Computed values

Ta₃Ru₄Ti intermetallic in #139 was studied in DFT-r2SCAN, where its elastic constant C33 equals 358.6 GPa, its elastic constant C44 equals 88.81 GPa, its Poisson's ratio (Hill average) equals 0.336, its longitudinal speed of sound in a polycrystal equals 5.376 km/s, its transverse speed of sound in a polycrystal equals 2.670 km/s and its elastic Debye temperature equals 358.6 K. Within DFT-r2SCAN, SrTa₂O₆ (strontium tantalum oxide) in #123 is found to have an elastic constant C33 of 435.4 GPa, an elastic constant C44 of 59.89 GPa, a Poisson's ratio (Hill average) of 0.299, a longitudinal speed of sound in a polycrystal of 6.940 km/s, a transverse speed of sound in a polycrystal of 3.714 km/s and an elastic Debye temperature of 515.4 K. CsInCdCl6 in P312 (on the lattice of CsGaCdCl6) was studied in DFT-PBEsol, where its elastic constant C33 equals 25.43 GPa, its elastic constant C44 equals 8.30 GPa, its Poisson's ratio (Hill average) equals 0.379, its longitudinal speed of sound in a polycrystal equals 3.035 km/s, its transverse speed of sound in a polycrystal equals 1.342 km/s and its elastic Debye temperature equals 143.2 K. Within DFT-r2SCAN, La₂NOCl in #156 (cell parameters taken from Ac₂NOCl) is found to have an elastic constant C33 of 51.31 GPa, an elastic constant C44 of 17.22 GPa, a Poisson's ratio (Hill average) of 0.238, a longitudinal speed of sound in a polycrystal of 3.581 km/s, a transverse speed of sound in a polycrystal of 2.099 km/s and an elastic Debye temperature of 242.2 K. HgP2 in R3m was studied in optPBE-vdW, where its elastic constant C33 equals 23.07 GPa, its elastic constant C44 equals 2.64 GPa and its Poisson's ratio (Hill average) equals 0.260. Within DFT-r2SCAN, W₃Ru₄Ti intermetallic in #139 (cell parameters taken from Nb₃Ru₄Ti) is found to have an elastic constant C33 of 317.0 GPa, an elastic constant C44 of 91.09 GPa, a Poisson's ratio (Hill average) of 0.348, a longitudinal speed of sound in a polycrystal of 5.080 km/s, a transverse speed of sound in a polycrystal of 2.452 km/s and an elastic Debye temperature of 329.5 K. Within DFT-HSE06, CaAgZnSi₂ (calcium silver zinc silicide) in #119 is found to have an elastic constant C33 of 154.6 GPa, an elastic constant C44 of 57.58 GPa, a Poisson's ratio (Hill average) of 0.236, a longitudinal speed of sound in a polycrystal of 5.475 km/s, a transverse speed of sound in a polycrystal of 3.219 km/s and an elastic Debye temperature of 400.4 K. Within DFT-HSE06, InPd₆Te (indium palladium telluride) in #123 is found to have an elastic constant C33 of 194.6 GPa, an elastic constant C44 of 51.37 GPa, a Poisson's ratio (Hill average) of 0.368, a longitudinal speed of sound in a polycrystal of 4.327 km/s, a transverse speed of sound in a polycrystal of 1.978 km/s and an elastic Debye temperature of 262.2 K.